Computed values

GGA-PBEsol predicts that α′-Ag3In has a density of states N(E) averaged over approximately E_F ± 0.2 eV of 0.293 states/eV per atom and an average Fermi velocity of 12.28 10⁵ m/s.
r2SCAN+SOC gives the (001) Zr4NbC4 surface in I4/m (4.7 Å film) a density of states N(E) averaged over approximately E_F ± 0.2 eV of 0.542 states/eV per atom.
OFR2 gives SrPdAgSi2 in I-4m2 a density of states N(E) averaged over approximately E_F ± 0.2 eV of 0.430 states/eV per atom.
WC gives the (0001) Ru surface in R-3m (10.7 Å film) a density of states N(E) averaged over approximately E_F ± 0.2 eV of 1.073 states/eV per atom.
GGA-PBEsol predicts that a (010) film of Ti5In (about 12 Å thick, with Zr for the outermost Ti) has a density of states N(E) averaged over approximately E_F ± 0.2 eV of 1.165 states/eV per atom, a spin polarisation in the vicinity of the Fermi level of -0.79 % and a maximum spin magnetic moment on a single atom of 0.089 Bohr magnetons.
HSE gives WAg in Cmme a density of states N(E) averaged over approximately E_F ± 0.2 eV of 0.386 states/eV per atom and an average Fermi velocity of 6.659 10⁵ m/s.
DFT-LDA predicts that the (110) TiNi2Ga surface in P4/mmm (8.5 Å film) has a density of states N(E) averaged over approximately E_F ± 0.2 eV of 0.796 states/eV per atom.
r²SCAN predicts that the (100) BaIrRhP2 surface in I-4m2 (7.8 Å film) has a density of states N(E) averaged over approximately E_F ± 0.2 eV of 0.291 states/eV per atom.